Computed values

compound, system, theory, remark, ⁹¹Zr Fermi contact term A_iso [MHz]
baddeleyite (zirconia), "carbon substituting for oxygen (C_O), charge +1, spin 1/2, on the O site with 3 Zr at a mean 2.09 Å, about C1 symmetry, nucleus: Zr with 6 O at 2.05 to 2.30 Å and 1 C at 2.50 Å, 2.5 Å from the atom with the most spin", PBEsol on HSE06 geometries, this charge is never the stable one; the isotropic part is numerically unsure by about 3 MHz; the isotropic part lacks core polarization, -51.9